With DD-PBE0 on HSE06 geometries, we obtain for O at the N position paired with C at the N position in c-boron nitride (charge +1, spin 1/2, about C1 symmetry, nucleus: B with 1 C at 1.53 Å, 2 N at 1.53 to 1.54 Å and 1 O at 1.67 Å, 1.53 Å from the atom with the most spin) an isotropic ¹¹B hyperfine coupling a of -15.1 MHz, an axial ¹¹B hyperfine coupling b (A∥ = a + 2b) of 1.86 MHz, a quadrupole coupling eQVzz/h of ¹¹B of 3.01 MHz and a net spin on the atom (in its Voronoi cell) of 0.001 electrons.